Computed values

* Nb2Fe(100) slab [I4/mmm], 7.8 Å film: DFT-PBEsol work function 4.0 eV
* Sc3Ir2In3, film with its surfaces parallel to the (10-10) planes, about 13 Å thick (on the ordered crystal's own axes), with Mg for the outermost Sc: DFT-HSE06 (remark: doubtful: this k-mesh is coarse for a metal) work function 3.8 eV
* BaGa2Ge2(10-11) slab [P-3m1], 6.7 Å film: DFT (LDA) (remark: doubtful) work function 3.3 eV
* Er(10-10) slab [P63/mmc], 6.1 Å film: DFT-r2SCAN (remark: doubtful) work function 3.1 eV; vs expt.: Er (A3 (hcp), P63/mmc): work function = 3.12 eV (thermionic)
* Ti4NbRu5(110) slab [P4/mmm], 6.5 Å film: BLYP work function 3.8 eV
* NiAgIn2 [Imm2], (010) surface, 10.8 Å film: DFT-r2SCAN (remark: doubtful: the cell's symmetry or starting geometry may have kept it from a lower structure) work function 4.2 eV
* BaCaAg2Zn2 [P-3m1], (11-20) surface, 9.3 Å film: DFT (LDA) work function 3.3 eV
* CaZrIr2Al [I-4m2], (100) surface, 4.2 Å film: DFT-r2SCAN work function 3.4 eV
* Ti3Ni2(101) slab [P4/mmm], 8.7 Å film: DFT-PBEsol work function 4.1 eV
* Ag3ZnIn8, film with its surfaces parallel to the (111) planes, about 11 Å thick, with Ga for the outermost In: DFT-PBEsol (remark: doubtful) work function 4.2 eV
* USbTe(100) slab [P4/nmm], 10.6 Å film: DFT (LDA) work function 4.1 eV
* CaZn2Al2(110) slab [P4/nmm], 6.2 Å film: r²SCAN+D3(BJ) work function 3.8 eV